Simulation summary

Sb atom on the Ge dangling-bond site, back-bonded to two Ge and one O, near the HfO2/Ge(001) interface, 0.3 Å deep in Ge, interface 2, bottom Ge(001)/HfO2 interface | HISS (remark: one site in one model; the same calculation in HSE06 missed its lab check) | (0/-1) charge transition level above the Ge VBM 0.93 eV
reaction Ru(MeCp)2* → Ru(cyclo[C(CH2)CHCHCHCH])(MeCp)* + H* on Ru(0001) precovered with 7.5 O per nm², slab cell with a surface area of 1.59 nm² | rev-vdW-DF2 (remark: this method missed its lab check on clean surfaces' barriers; the barrier may be too high, as the path starts above the reactants' lowest state; any barrier to entering the layer is left out) | apparent activation energy relative to the gas-phase reactant -0.53 eV
freestanding ZrO2 membrane with (-111) faces and 6 cation layers, derived from the monoclinic P21/c polymorph, 2×1 cell, bare, 2 La_Zr + 1 V_O per 89 Å² cell, dopants in the second cation layer | r2SCAN+rVV10 (remark: not checked against measurements; the k-mesh can miss a band edge) | vacuum level on the side nearer the dopants minus the valence band edge energy 6.65 eV | ionization energy at the surface far from the dopants 6.82 eV | EA (surface nearest the dopants) 2.99 eV | χ (surface far from the dopants) 3.16 eV | calculated VBM–CBM gap (counting any surface states) 3.66 eV
α-In2Se3-type monolayer of Al2S2Se (S-Al-Se-Al-S from the bottom), in a form with sixfold metals and the middle anion off-centre, on the polar form's lattice | r2SCAN+rVV10 (remark: not checked against measurements) | energy relative to the polar form 47.21 meV per 5-atom cell
reaction Al(C2H5)(EtCp)* → Al(C2H5)* + (EtCp)* on Al-terminated Ni2Al3(10-11) | harmonic transition-state theory on rev-vdW-DF2 (remark: this method missed its lab check on barriers; an adsorbate's ring lies on the surface, and has nearly left its metal; the saddle has no imaginary mode on a rigid slab; the barrier may be too low, as DFT didn't follow the whole path) | log10 k_fwd (s⁻¹) at 200 °C 12.4 | log10 k_fwd (s⁻¹) at 300 °C 12.4 | log10 k_fwd (s⁻¹) at 400 °C 12.4
3C-SiC (F-43m), chromium substituting for silicon, spin-polarized, total moment 1 μB at charge state +1 and 2 μB at charge state 0 | DD-r2SCAN | transition level ε(+/0) measured from the VBM 0.21 eV | transition level ε(+/0) measured down from the CBM 2.39 eV [experimental value: SiC (4H, P63mc): defect level below the conduction band 0.15 eV (for Cr, donor); SiC (6H, P63mc): defect level below the conduction band 0.54 eV (for Cr, donor)]
cubic MgO (Fm-3m), gallium substituting for magnesium next to sodium substituting for magnesium, charge -1, spin 1/2, about C2v symmetry, nucleus: Ga with 6 O at 2.08 to 2.29 Å, part of the defect and with the most spin | PBEsol on HSE06 geometries (remark: this charge is never the stable one; the isotropic part lacks core polarization) | ⁶⁹Ga isotropic hyperfine coupling 6438 MHz | ⁶⁹Ga anisotropic hyperfine parameter b (A∥ = a + 2b) 3.85 MHz
gas-phase ligand exchange Rh(hfac)(CO)2 + BH3 → RhH(CO)2 + BH2OC(CF3)(CHC(CF3)(O)), hfac: hexafluoroacetylacetonate | ωB97M-V//ωB97X-D3(BJ) (remark: not checked against measurements; one step's saddle wasn't found in DFT) | relative enthalpy ΔH of the singlet TS in step 2 of 2 at 298 K (separated reactants as zero) -31.1 kJ mol⁻¹